crystal & functional & remark & result \\
\hline
amorphous Si80Mg20 oxynitride with 80% N & DFT-r2SCAN & a learned potential made the glass & εs 9.041 \\
glassy Sb16S84 & r2SCAN+rVV10 & a learned potential made the glass & ε(0) 9.38 \\